Calculated properties

Formula	Symmetry	Case	Method	Calculated minimum direct band gap [eV]	measured
AsFCl2	Cm, No. 8	under 3 GPa pressure	HSE06+D3(BJ)	4.738	-
CGe2Si5	I-42m, No. 121	sheared by +0.75% between the [110] and [001] axes	GW (G0W0 from HSE06)	1.000	-
In2ScYN4	P4/mmm, No. 123	-	revM11	6.141	-
zinc-blende BeO	-	+2% biaxial strain in (110), no Poisson relaxation	hybrid DFT (HSE06)	8.960	unstrained BeO (P63mc): band gap = 10.6 eV
RhLiKRbH6	P3m1, No. 156	-	r2SCAN+D3(BJ)-ATM+SOC	3.575	-
Hf2N2Se	Immm	-	HSE03	2.699	-
BiLaNa2TeS3	Pm, No. 6	+1% strain applied along the [001] axis	GW (G0W0 from r2SCAN)	2.966	-
MgCd3Te4	P-4m2	-	hybrid DFT (HSE06)	1.875	-